{"formula": "W(110) (clean surface)", "case": "HfCl4 adsorbed on a full inhibitor layer of trimethoxy(propyl)silane (bound by Si(nPr)(OMe)3 → SiC5H13O2* + CH2O* + ½ H2; 2.0 per nm²), lateral cell area: 1.48 nm²", "xc": "rev-vdW-DF2//r2SCAN+rVV10", "remark": "not checked against measurements", "energy of molecular adsorption, with negative values meaning bound [eV]": -1.68}